First-principles data

Cr23C6-type Fe23B6 (space group Fm-3m); r2SCAN; minimum iron–boron bond distance d_min 2.11 Å; nearest-neighbour spacing d(Fe–Fe) 2.36 Å
Sc3Ni2Ge3 (space group Cmcm, orthorhombic); r2SCAN; minimum nickel–germanium bond distance d_min 2.33 Å; minimum scandium–germanium bond distance d_min 2.81 Å
Pd3Cu (space group I4/mmm); r2SCAN; minimum palladium–copper bond distance d_min 2.70 Å; nearest-neighbour spacing d(Pd–Pd) 2.70 Å
RbK2CoO4 (space group I-42m, tetragonal); r2SCAN+U; minimum cobalt–oxygen bond distance d_min 1.73 Å; minimum potassium–oxygen bond distance d_min 2.58 Å; minimum rubidium–oxygen bond distance d_min 3.05 Å
PbFe2O(BO3)2 (space group R32, rhombohedral); r2SCAN+U; minimum boron–oxygen bond distance d_min 1.37 Å; minimum iron–oxygen bond distance d_min 1.78 Å; minimum lead–oxygen bond distance d_min 2.57 Å
LiTlSrBr4 (space group P2_1/m, monoclinic); r2SCAN+rVV10; minimum lithium–bromine bond distance d_min 2.44 Å; minimum strontium–bromine bond distance d_min 3.05 Å; minimum thallium–bromine bond distance d_min 3.21 Å
YPd3Au9 (space group C2/m, monoclinic); r2SCAN; minimum palladium–gold bond distance d_min 2.68 Å; nearest-neighbour spacing d(Au–Au) 2.73 Å; minimum yttrium–gold bond distance d_min 3.07 Å
Sc2MoRu3 (space group Cmmm); r2SCAN; minimum molybdenum–ruthenium bond distance d_min 2.63 Å; minimum scandium–ruthenium bond distance d_min 2.73 Å
NiSb3 (space group Im-3, cubic); r2SCAN; minimum nickel–antimony bond distance d_min 2.57 Å
ScZr2Zn6 (space group P6/mmm, hexagonal); r2SCAN; nearest-neighbour spacing d(Zn–Zn) 2.47 Å; minimum scandium–zinc bond distance d_min 2.95 Å; minimum zirconium–zinc bond distance d_min 2.95 Å
Ni12ZnAs3 (space group P4/mmm, tetragonal); r2SCAN; minimum nickel–arsenic bond distance d_min 2.44 Å; nearest-neighbour spacing d(Ni–Ni) 2.48 Å; minimum nickel–zinc bond distance d_min 2.50 Å
Hf3Mn2Fe (space group P4/mmm, tetragonal); r2SCAN; minimum hafnium–iron bond distance d_min 2.72 Å; minimum hafnium–manganese bond distance d_min 2.81 Å
La6FeSn2 (space group P-62m, hexagonal); r2SCAN; minimum lanthanum–iron bond distance d_min 3.00 Å; minimum lanthanum–tin bond distance d_min 3.36 Å
La8Zn2Ga (space group C2/m); r2SCAN; minimum lanthanum–zinc bond distance d_min 2.99 Å; minimum lanthanum–gallium bond distance d_min 3.20 Å
V4CoIr5 (space group P4/mmm, tetragonal); r2SCAN; minimum cobalt–iridium bond distance d_min 2.62 Å; minimum vanadium–iridium bond distance d_min 2.63 Å
Cs2LiCeCl6 (space group Fm-3m, cubic); r2SCAN+U; minimum lithium–chlorine bond distance d_min 2.60 Å; minimum cerium–chlorine bond distance d_min 2.75 Å; minimum cesium–chlorine bond distance d_min 3.78 Å
Sc2AuZn3 (space group Pmm2, orthorhombic); r2SCAN; nearest-neighbour spacing d(Zn–Zn) 2.46 Å; minimum gold–zinc bond distance d_min 2.57 Å; minimum scandium–zinc bond distance d_min 2.93 Å; minimum scandium–gold bond distance d_min 2.95 Å
Ca2MnTaO6 (space group P-1); r2SCAN+U; minimum manganese–oxygen bond distance d_min 1.90 Å; minimum tantalum–oxygen bond distance d_min 1.96 Å; minimum calcium–oxygen bond distance d_min 2.34 Å
Rb3Fe2I8 (space group P1, triclinic); r2SCAN+U+rVV10; minimum iron–iodine bond distance d_min 2.53 Å; minimum rubidium–iodine bond distance d_min 3.56 Å
Cu2GaCl6 (space group C2/m, monoclinic); r2SCAN+U+rVV10; minimum copper–chlorine bond distance d_min 2.17 Å; minimum gallium–chlorine bond distance d_min 2.19 Å
NaSmMgCl6 (space group P-31c); r2SCAN+rVV10; minimum magnesium–chlorine bond distance d_min 2.51 Å; minimum samarium–chlorine bond distance d_min 2.70 Å; minimum sodium–chlorine bond distance d_min 2.81 Å
TlCrGeS3 (space group P2_1/m, monoclinic); r2SCAN; minimum germanium–sulfur bond distance d_min 2.32 Å; minimum chromium–sulfur bond distance d_min 2.38 Å; minimum thallium–sulfur bond distance d_min 3.10 Å
HgTeI (space group C2/m, monoclinic); r2SCAN+rVV10; nearest-neighbour spacing d(Te–Te) 2.79 Å; minimum mercury–tellurium bond distance d_min 2.80 Å; minimum mercury–iodine bond distance d_min 2.84 Å
RbIO2Cl2 (space group Cmcm, orthorhombic); r2SCAN+rVV10; minimum iodine–oxygen bond distance d_min 1.79 Å; minimum iodine–chlorine bond distance d_min 2.55 Å; minimum rubidium–oxygen bond distance d_min 2.77 Å